Computed values

DFT-HSE06 predicts that InAl4P4As(11-20) [R3m] (4.0 Å thick film) has an avg. NN distance rNN of 2.323 Å, a film thickness t from the outermost nuclear positions of 2.663 Å and a min. internuclear distance of 2.284 Å.
DFT-r2SCAN gives BaAg3In(100) [I4mm] (5.0 Å thick film) an avg. NN distance rNN of 2.867 Å, a film thickness t from the outermost nuclear positions of 3.076 Å and a min. internuclear distance of 2.737 Å.
DFT-r2SCAN predicts that HfNb2C3(10-10) [P-3m1] (5.5 Å thick film) has an avg. NN distance rNN of 2.034 Å, a film thickness t from the outermost nuclear positions of 4.283 Å and a min. internuclear distance of 1.958 Å.
DFT-r2SCAN gives the (100) surface of CaZnAs [C2/m] (9.8 Å film) an avg. NN distance rNN of 2.668 Å, a film thickness t from the outermost nuclear positions of 7.770 Å and a min. internuclear distance of 2.502 Å.